Simulation summary

DFT (PBEsol) run on tetragonal Ge1 Ir1 Ru1 Ti1 in P4mm, No. 99 finished: E_f = -0.5 eV atom⁻¹